First-principles data

According to rev-vdW-DF2, cyclo[CH(O)CH₂CH₂CHCHCH₂CH₂CH](ads) + O(ads) → cyclo[CCH(O)CH₂CH₂CHCHCH₂CH₂](ads) + OH(ads) on Ir(100) has a C-H distance in the transition state (breaking bond) of 1.38 Å, a H-O distance in the transition state (forming bond) of 1.28 Å, a magnitude of the transition state's imaginary frequency (rigid slab) of 1617 cm-1, a net Bader charge on the adsorbate in the transition state of -1.12 e and a zero-point correction to the forward barrier of -0.10 eV.
At the rev-vdW-DF2 level, CH₂C* dissociation to CHC* and H* on NiSi(010) with mixed Ni/Si termination (indexed with b < a < c) shows a C-H distance in the transition state (breaking bond) of 1.62 Å, a magnitude of the transition state's imaginary frequency (rigid slab) of 1057 cm-1, a net Bader charge on the adsorbate in the transition state of -1.84 e and a zero-point correction to the forward barrier of -0.19 eV.
At the rev-vdW-DF2 level, Ni(iPr-amd)2* → Ni(CH₃CH(CH₃)NC(CH₃)NC(CH₃)CH₃)(iPr-amd)* + H* on Al/Ni-terminated NiAl(110) in the presence of 3.0 preadsorbed C₂H₅ per nm² (1.64 nm² cell, iPr-amd: N,N'-diisopropylacetamidinate) shows a C-H distance in the transition state (breaking bond) of 1.86 Å, a magnitude of the transition state's imaginary frequency (rigid slab) of 280 cm-1, a net Bader charge on the adsorbate in the transition state of 0.15 e and a zero-point correction to the forward barrier of -0.18 eV.
At the rev-vdW-DF2 level, H abstraction from the hfac ligand, Rh(hfac)(CO)₂* → Rh(CF₃C(O)CC(CF₃)O)(CO)₂* + H*, on Al-covered Rh(111) (11.4 nm⁻²) (1.57 nm² cell, hfac: hexafluoroacetylacetonate) (remark: the layer has a lower arrangement that the search missed; the surface itself rearranges; the layer rearranges into a higher form than its reference, and a lower one may exist; the search may have missed a lower arrangement of the layer) shows a C-H distance in the transition state (breaking bond) of 1.85 Å, a magnitude of the transition state's imaginary frequency (rigid slab) of 950 cm-1, a net Bader charge on the adsorbate in the transition state of -5.50 e and a zero-point correction to the forward barrier of -0.27 eV.
At the rev-vdW-DF2 level, CH₃C(CH₃)N* → CH₃C(CH₂)N* + H* on Al/Cu-terminated θ-CuAl₂(101) shows a C-H distance in the transition state (breaking bond) of 1.73 Å, a magnitude of the transition state's imaginary frequency (rigid slab) of 724 cm-1, a net Bader charge on the adsorbate in the transition state of -1.73 e and a zero-point correction to the forward barrier of -0.19 eV.
According to rev-vdW-DF2, the conversion of adsorbed Ru(acac)3 into adsorbed Ru(CH₃C(O)CHC(CH₂)O)(acac)2 plus adsorbed H on Ru(101̄5) covered beforehand with 5.9 NH per nm² (1.69 nm² cell, acac: acetylacetonate) (remark: the layer rearranges into a higher form than its reference, and a lower one may exist; the search may have missed a lower arrangement of the layer) has a C-H distance in the transition state (breaking bond) of 1.44 Å, a magnitude of the transition state's imaginary frequency (rigid slab) of 829 cm-1, a net Bader charge on the adsorbate in the transition state of -1.61 e and a zero-point correction to the forward barrier of -0.16 eV.
According to rev-vdW-DF2, the reaction Mo(C6H6)(CO)3* → Mo(cyclo[CCHCHCHCHCH])(CO)3* + H* on Mo(110) precovered with 9.1 CO per nm² (1.75 nm² cell) (remark: the barrier may be too high, as the path starts above the reactants' lowest state) has a C-H distance in the transition state (breaking bond) of 1.51 Å, a magnitude of the transition state's imaginary frequency (rigid slab) of 960 cm-1, a net Bader charge on the adsorbate in the transition state of -1.60 e and a zero-point correction to the forward barrier of -0.19 eV.
According to rev-vdW-DF2, CHN(CH)CHCHN* → CHN(C)CHCHN* + H* on Co/Si-terminated CoSi₂(110) has a C-H distance in the transition state (breaking bond) of 1.80 Å, a magnitude of the transition state's imaginary frequency (rigid slab) of 665 cm-1, a net Bader charge on the adsorbate in the transition state of -2.99 e and a zero-point correction to the forward barrier of -0.13 eV.